Q: What does optB88-vdW give for the (100) surface of SrHfIr₂Al (I4̄m2) (12.7 Å film) (remark: doubtful: it includes the strain energy of another functional's geometry)?
A: The E_surf is 1.66 J/m^2.

Q: What does MACE-MPA-0 (machine-learned potential) give for B₂Al₈P₂Sb₇As (Pm)?
A: The ΔEf is -0.07 eV atom⁻¹.

Task: estimate the DFT (r2SCAN) result for Sb_Sn in Zr₃Ti₃Sn₂Si (P6̄2m) (16.7% Sb).
Answer: density of states within about 0.4 eV of the Fermi energy 0.531 states/eV per atom

Q: What does PET-MAD-S 1.6 (machine-learned potential) give for a neutral Rh-on-Cu antisite (site 1 of 3) in Mg4RhCu3 (P4/mmm) (32-atom cell, from the pure elements)?
A: The E_form is -1.17 eV.

Q: What does HISS give for Ca₃ZnAl₃Sn₂ (P31m)?
A: The density of states within about 0.4 eV of the Fermi energy is 0.258 states/eV per atom.

Task: estimate the DFT (r2SCAN) result for HfTa₂WC₄ (P2/m).
Answer: average bond length from Ta to its 6 closest atoms 2.239 angstrom and average bond length from Hf to its 6 closest atoms 2.266 angstrom

Task: estimate the DFT-PBEsol result for the (100) surface of GdCo₂B₂C (I4/mmm) (5.3 Å film).
Answer: magnetic moment per atom 1.16 μB per atom

Q: What does DFT (r2SCAN) give for Ge_Al (site 2 of 2) in In₃GaAl₂As₆ (Pm) (1 in 4) (remark: doubtful)?
A: The ΔE_sub is 1.88 eV.

Task: estimate the DFT-PBEsol result for a (110)-cut slab of Pd₃In₂Sb (about 12 Å thick (on the ordered crystal's own axes), with Cd for the outermost In).
Answer: density of states within about 0.2 eV of the Fermi energy 0.352 states/eV per atom

Task: estimate the DFT (r2SCAN) result for Hf₄C₃ (R3̄m).
Answer: ΔEf -1.00 eV atom⁻¹

Task: estimate the DFT-PBEsol result for Vac_Ba⁰ in Ba₂RuAlO₆ (Fm3̄m) (30-atom cell, from the pure elements) (remark: not the ground state; doubtful: two programs disagree under PBEsol).
Answer: E_form 7.30 eV

Q: What does DFT-PBEsol give for Co₃PtNi₂ (C2/m)?
A: The ΔEf is 0.00 eV atom⁻¹.

Task: estimate the DFT (r2SCAN) result for ordered BeSiAs₁.₅P₀.₅ (Pm).
Answer: average bond length from P to its 4 closest atoms 2.185 angstrom and average bond length from As to its 4 closest atoms 2.334 angstrom

Task: estimate the rVV10 result for Vac_S⁰ (next to 3 Pt) in HfPtS₂Se₂ (P3m1) (24-atom cell).
Answer: calculated energy separation between the highest filled and lowest empty states 0.125 eV

Q: What does DFT-PBEsol give for Pd₄AuAl (C2/m)?
A: The density of states within about 0.4 eV of the Fermi energy is 0.584 states/eV per atom.

Q: What does DFT (LDA) give for Pd₂AuCuSn₄ (P3̄m1) (remark: doubtful)?
A: The density of states within about 0.2 eV of the Fermi energy is 0.380 states/eV per atom.

Q: What does hybrid DFT (HSE06) give for N_C in HfTa₂AlC₂ (P6₃/mmc) (1 in 16)?
A: The density of states within about 0.4 eV of the Fermi energy is 0.233 states/eV per atom.

Q: What does CAM-B3LYP give for Ge substituting for P (next to 2 Al and 2 B) in GaAl3B2P6 (C2) (1 in 18)?
A: The calculated energy separation between the highest filled and lowest empty states is 2.937 eV, the cell spin magnetic moment is 1 μ_B and the maximum atom-resolved spin moment is 0.173 μ_B.

Q: What does hybrid DFT (HSE06) give for the (112̄0) surface of MgScIr₂Ga₂ (P3̄m1) (6.5 Å film)?
A: The density of states within about 0.2 eV of the Fermi energy is 0.332 states/eV per atom.

Q: What does WC give for BaAg₄Sb₂ (P4₂/mnm)?
A: The ΔEf is -0.34 eV atom⁻¹.

Task: estimate the DFT (r2SCAN) result for Vac_Cs⁰ in cesium octahydrotriborate (Cmcm) (72-atom cell).
Answer: cell spin magnetic moment 1 μ_B and maximum atom-resolved spin moment 0.076 μ_B

Q: What does DFT (r2SCAN) give for the (010) surface of Au3Ag4 (Immm) (6.1 Å film)?
A: The average nearest-neighbor distance is 2.862 angstrom, the height difference between the highest and lowest nuclei in the film is 4.096 angstrom and the shortest interatomic distance d_min is 2.852 angstrom.

Task: estimate the DFT (r2SCAN) result for Vac_As⁰ in Ti₃AsN (Cmcm) (30-atom cell).
Answer: average outward breathing displacement of the defect's nearest neighbours -0.011 angstrom and maximum atomic displacement in the host lattice 0.112 angstrom

Q: What does DFT (LDA) give for PdCu₆ (R3̄m)?
A: The density of states within about 0.4 eV of the Fermi energy is 0.301 states/eV per atom.